{"formula": "lone Nb adatom on a single pseudomorphic Nb layer supported on Ta(110)", "xc": "PBEsol", "remark": "not checked against measurements; functionals disagree on its spin; the added element's arrangement is assumed", "hopping diffusion barrier E_hop along the lowest-barrier direction [eV]": 0.292}
{"formula": "amorphous InGaZnO4", "case": "Zn atom (bonded to 4 O; 3.53 Å from the defect) at an O vacancy holding two H (charge 0; as two H on metals; the missing O was bonded to 2 In and 1 Ga; nearest metals In at 2.0 Å, Ga at 2.0 Å, In at 2.9 Å, Ga at 3.6 Å and Ga at 3.9 Å)", "xc": "r2SCAN", "remark": "not checked against measurements; a learned potential made the glass; includes a lasting rearrangement of the glass; with the core hole its sign may differ", "initial-state chemical shift of the Zn 1s binding energy from its mean in the defect-free film [eV]": 0.09, "defect-induced initial-state shift in the Zn 1s binding energy of the same atom [eV]": 0.45}
{"formula": "perovskite-structured PbTiO₃", "case": "film with -3% equibiaxial strain in the (001) plane, P4mm symmetry, axes a_pc ≤ b_pc, monodomain, cell fully clamped, 0 K", "xc": "PBEsol", "remark": "the same calculation in r2SCAN+rVV10 missed its lab check; functionals give different forms of the perovskite cell; the cell is polar, so this may be a frozen ferroelectric's response", "mean static dielectric constant ε_0": 69.5, "static relative permittivity along the film normal": 23.7, "static dielectric constant along a": 92.5, "zero-frequency dielectric constant for E ∥ b": 92.5, "static permittivity ε_c": 23.7}
{"formula": "bond-cleaving attack of water, assisted by ethylenediamine (en), on the Si–N bond of the Si3N4 cluster model Si(OH)₃-NH₂ in the aqueous phase", "case": "microsolvated by 3 extra waters, 1 mol/L etchant, associative route", "xc": "r2SCAN-D4/SMD//B3LYP-D4", "remark": "this method missed its lab check", "reactant-complex free energy at 25 °C, referenced to the free reactants [kJ/mol]": -5.2, "first transition-state free energy with respect to infinitely separated reactants (silicon–oxygen bond formation and hydrogen transfer, 25 °C) [kJ/mol]": 29.6, "Gibbs free energy of the first intermediate (adduct) relative to the separated reactants at 25 °C [kJ/mol]": -2.2, "second-intermediate free energy referenced to the free reactants (adduct, 25 °C) [kJ/mol]": -18.1, "ΔG(TS3, Si–N cleavage) vs. separated reactants at 25 °C [kJ/mol]": -1.9, "G_rel of the product complex (25 °C, reference: infinitely separated reactants) [kJ/mol]": -51.5}
{"formula": "nonpolar layered hexagonal AlN with its layers kept flat and 25% of its cation sites taken by Y in unbroken chains along c", "case": "relaxed lattice, Al₃₆Y₁₂N₄₈ simulation cell", "xc": "PBEsol", "remark": "not checked against measurements", "energy referenced to the wurtzite polymorph [meV per formula unit]": 256.2}
{"formula": "orthorhombic zirconium digermanide (ZrGe₂)", "sg": "Cmcm", "case": "relaxed using the r2SCAN functional, c the shortest axis and b the longest", "xc": "LAK", "areal ballistic conductance for transport normal to the (111) plane [×10¹⁵ S/m²]": 0.341}
{"formula": "monoclinic hafnium oxide", "case": "Li-Al pair (Liᵢ–Al_Hf), minimum-energy configuration at every charge state", "xc": "DD-r2SCAN", "remark": "the supercell may bias an open shell's anisotropy; not checked against measurements", "lowest principal value of the elastic dipole tensor for q = +1, E_F = E_VBM (positive = expansive) [eV]": -8.0, "middle of the three eigenvalues of the elastic dipole P, charge state q = +1, Fermi level pinned at the VBM, P > 0 for expansion [eV]": -3.1, "largest elastic dipole eigenvalue at charge +1, Fermi energy at the valence-band maximum (positive if the lattice expands) [eV]": 2.6}
{"formula": "the gas-phase dissociation SnMe3(OSiMe3) → SnMe3 + OSiMe3", "xc": "PBE0-D3(BJ)//ωB97X-D3(BJ)", "remark": "not checked against measurements", "dissociation energy at 0 K [eV]": 4.17}
{"formula": "the reactant complex of the gas-phase oxidative addition CuCl + N2H4 → Cu(NH2)2Cl", "case": "singlet", "xc": "r2SCAN-D4//ωB97X-D3(BJ)", "remark": "not checked against measurements", "298 K enthalpy referenced to the isolated reactants [kJ/mol]": -182.1}
{"formula": "CHCHCHCHCHCH* on W(110)", "xc": "rev-vdW-DF2", "q_ads (Bader) [e]": -2.23, "ΔWF on adsorption, 1.14 nm² per adsorbate [eV]": -0.74, "harmonic ν_max of the adsorbate [cm-1]": 3033}
{"formula": "gas-phase dissociative ionization e⁻ + CH3CO → CMe⁺ + O + 2 e⁻", "case": "parent molecule: acetyl radical", "xc": "r2SCAN-D4//ωB97X-D3(BJ)", "remark": "not checked against measurements", "thermochemical onset at 0 K [eV]": 16.57}
{"formula": "Σ5 (210)[001] symmetric tilt grain boundary in fcc Au", "xc": "r2SCAN", "remark": "not checked against measurements", "work of separation into two free surfaces [J m⁻²]": 1.65}
{"formula": "indium zinc oxide (amorphous, 1 In per 3 Zn)", "case": "Zn atom (bonded to 4 O; to 5 O without the defect; 2.67 Å from the defect) at an O vacancy (charge +2; the missing O was bonded to 1 In and 3 Zn; nearest metals Zn at 1.9 Å, In at 2.6 Å, Zn at 2.7 Å, Zn at 2.7 Å and Zn at 3.1 Å)", "xc": "r2SCAN", "remark": "such values missed their lab check; a learned potential made the glass", "⁶⁷Zn quadrupolar coupling constant C_Q [MHz]": 29.6, "η (EFG)": 0.83}
{"formula": "α-calcium fluoride", "case": "H in an interstitial position, charge +1, atom: Ca with 8 F at 2.21 to 2.54 Å and 1 H at 2.26 Å, 2.3 Å from the defect", "xc": "r2SCAN", "ground-state Bader charge of Ca [e]": 1.67, "change in Ca Bader charge relative to the perfect crystal [e]": -0.02}
{"formula": "epitaxial Al₀.₅Ga₀.₅N constrained to the in-plane lattice of its GaN(0001) substrate", "case": "Ga atom (bonded to 4 N at 1.94 to 1.96 Å; 6.2 Å into the GaN from the interface at the Ga face (0001) of GaN) in a stack", "xc": "HSE06 ΔSCF", "remark": "atoms' shifts narrowly missed their lab check; one small model of the interface; the alloy is an ordered stand-in", "Ga 2p core-electron binding energy shift (ΔCEBE), with the GaN interior average set to zero [eV]": -0.01}
{"formula": "orthorhombic scandium platinum germanide (ScPtGe)", "sg": "Pnma", "case": "r2SCAN-optimized geometry with lattice parameters b < a < c", "xc": "LAK", "(ρ₀λ)_a, constant mean free path [×10⁻¹⁶ Ω m²]": 21.4, "(ρ₀λ)_b, constant mean free path [×10⁻¹⁶ Ω m²]": 11.3, "product of bulk resistivity and electron mean free path for current along c, with constant mean free path [×10⁻¹⁶ Ω m²]": 30.0, "product of bulk resistivity and electron mean free path ρ_0λ (constant λ, conductivity averaged over directions) [×10⁻¹⁶ Ω m²]": 17.8}
{"formula": "hydroxylated (111)-oriented slab of bixbyite In₂O₃ with 3.4 bridged OH groups per nm²", "case": "surface O atom (bonded to In, and to Mo of the adsorbate; 0.8 Å above the adsorbate-free surface's top heavy atom) beside the adsorbed product of the step O-H* + MoO2Cl2 → O-MoO2Cl* + HCl, adsorption density 0.56 nm⁻²", "xc": "r2SCAN ΔSCF on r2SCAN+rVV10 geometries", "remark": "its lab check passed, but had no case like this; the product may have lower forms; less sure, as electrons probably drifted into a level that the hole pulls down", "O 1s binding energy (referenced to the vacuum level of the adsorbate-free surface, calibrated to one measured line) [eV]": 535.95, "E_B(O 1s) − E_B(substrate O 1s) [eV]": 2.08, "O 1s final-state shift vs. the substrate line [eV]": 0.20}
{"formula": "O_i in a-In-Ga-Zn-O (In:Ga:Zn = 1:2:1)", "case": "at a site where it rests at charge 0 as a peroxide ion, with O bonded to Zn at 2.08 Å, Ga at 2.17 Å, In at 2.22 Å, and O bonded to Ga at 2.12 Å, In at 2.18 Å, Fermi level at the conduction band minimum, against ½O2", "xc": "HSE06 (relaxed in HSE06)", "remark": "a learned potential made the glass; not checked against measurements, and a related check on crystals missed; one site in one model", "formation energy of the defect in the 0 charge state [eV]": 1.16, "formation energy of the defect in the -2 charge state [eV]": -1.43}
{"formula": "gas-phase reaction GeMe2(NH2)2 → GeMe(NH2)2 + Me", "xc": "ωB97M(2)//PBE0-D3(BJ)", "bond strength as the dissociation enthalpy at T = 298 K [kJ/mol]": 333.7}
{"formula": "D022 Al₃Hf", "case": "after r2SCAN structural relaxation", "xc": "PBEsol", "(ρ₀λ)_a, constant mean free path [×10⁻¹⁶ Ω m²]": 14.9, "product of bulk resistivity and electron mean free path for current along c, with constant mean free path [×10⁻¹⁶ Ω m²]": 16.0, "product of bulk resistivity and electron mean free path ρ_0λ (constant λ, conductivity averaged over directions) [×10⁻¹⁶ Ω m²]": 15.2}
{"formula": "low-cristobalite SiO₂ (101) facet terminated by single silanols at 4.9/nm²", "case": "surface O atom (bonded to Si, and to Si of the adsorbate; 0.3 Å below the adsorbate-free surface's top heavy atom) beside the adsorbed product of the step O-SiMe3* + H2O2 → O-SiMe2(OMe)* + H2O (earlier: SiMe3(NMe2) binds at O-H and loses NMe2 as HNMe2), adsorption density 0.61 nm⁻²", "xc": "r2SCAN+rVV10", "remark": "the product may have lower forms", "internuclear distance of the oxygen-silicon bond [Å]": 1.60, "oxygen–silicon bond distance to the adsorbate [Å]": 1.63}
{"formula": "gas-phase ion-pair formation e⁻ + CoCp(CO)(N2) → Co(CO)(N2)⁺ + Cp⁻ + e⁻", "xc": "B2GP-PLYP-D3(BJ)//ωB97X-D3(BJ)", "remark": "not checked against measurements; a ground state's spin is unsure", "thermochemical onset at 0 K [eV]": 8.79}
{"formula": "the gas-phase reaction SiF2(CH3)2 → C2H6 + SiF2", "xc": "rev-vdW-DF2//PBE0-D3(BJ)", "remark": "not checked against measurements", "enthalpy of reaction at 298 K [kJ/mol]": 188.1}
{"formula": "B-substituted NiSi₂(111) (Si-terminated, one Si → B, site depth 3.0 Å)", "xc": "RPBE on rescaled rev-vdW-DF2 geometries", "remark": "the same calculation in rev-vdW-DF2 missed its lab check on pure metals", "substitutional incorporation energy (B source: gaseous BH₃ minus 3/2 H₂, Si sink: crystalline Si) [eV]": 0.74, "E_segr from a like site at 4.6 Å depth to this site (negative if exothermic) [eV]": 0.01}